Calculated properties

formula; symmetry; case; method; theoretical band gap [eV]
(110) intermetallic TiNb surface; I4/mmm, No. 139; 8.2 Å thin film; DFT-PBEsol; 0.00